{"compound": "ZrAu₂Al₂", "space_group": "P-3m1", "method": "DFT-r2SCAN", "magnetic moment per atom [μB per atom]": 0.00}
{"compound": "ZnSnN₂", "space_group": "P3m1", "method": "r2SCAN+rVV10", "mass per unit volume [g cm⁻³]": 7.29, "energy above the lowest-energy combination of other phases [meV per atom]": 116, "atomization energy per atom [eV per atom]": 3.72}
{"compound": "ZrSe₄", "space_group": "P2₁/m", "method": "r2SCAN+rVV10", "volume per atom [Å³ per atom]": 26.3}
{"compound": "CsNiO₂", "space_group": "Cmce", "system": "double counting: fixed, bands: pbesol, kelvin: 600", "method": "PBEsol+DMFT at 600 K with a fixed double counting", "smaller of the magnetic-ion shares of the valence and conduction band edge states in DMFT, taken as 0 when no gap exists or a wide band sets it [%]": 0.00}
{"compound": "RbCaScS3", "space_group": "P21/m", "method": "r2SCAN+rVV10", "enthalpy of formation [eV per atom]": -2.09}
{"compound": "Pt3Zn5Sn2", "space_group": "P4/mmm", "method": "DFT-r2SCAN", "mass per unit volume [g cm⁻³]": 11.22, "energy above the lowest-energy combination of other phases [meV per atom]": 245, "atomization energy per atom [eV per atom]": 3.33, "Fermi-level density of states [per eV per atom]": 0.31}
{"compound": "ZnAlPO", "space_group": "P1", "method": "r2SCAN+rVV10", "enthalpy of formation [eV per atom]": -1.50}
{"compound": "Mn₂O₃", "space_group": "R-3", "system": "(2-1-16) face", "method": "r2SCAN+U", "specific surface energy [J m-2]": 1.04}